Simulation summary

Calculations on Ge on La's site in hexagonal La2O3 (P-3m1) (charge 0, spin 1/2, about C3v symmetry, nucleus: La with 7 O at 2.39 to 2.74 Å, 5.78 Å from the atom with the most spin, mean of 3 alike) with HSE06 (remark: this charge is never the stable one; the isotropic part lacks core polarization) yield an isotropic hyperfine constant a<sub>iso</sub> of ¹³⁹La of 7.02 MHz and a lanthanum-139 axial hyperfine parameter b (with A∥ = a + 2b) of 0.44 MHz. With HSE06, we obtain for La on Zr's site next to Ti on Zr's site in monoclinic ZrO2 (P21/c) (charge 0, spin 1/2, about C1 symmetry, nucleus: La with 7 O at 2.24 to 2.50 Å, part of the defect, 4.49 Å from the atom with the most spin) (remark: a lower, rearranged state exists; the isotropic part lacks core polarization) an isotropic hyperfine constant a<sub>iso</sub> of ¹³⁹La of 52.8 MHz and a lanthanum-139 axial hyperfine parameter b (with A∥ = a + 2b) of 13.9 MHz. Calculations on a complex of lanthanum on the aluminum site and zinc on the aluminum site in corundum (aluminum oxide) (charge 0, spin 1/2, about C1 symmetry, nucleus: La with 10 O at 2.14 to 3.00 Å, part of the defect, 4.12 Å from the atom with the most spin) with r²SCAN on HSE06 geometries (remark: the isotropic part lacks core polarization) yield an isotropic hyperfine constant a<sub>iso</sub> of ¹³⁹La of 58.3 MHz and a lanthanum-139 axial hyperfine parameter b (with A∥ = a + 2b) of 51.5 MHz.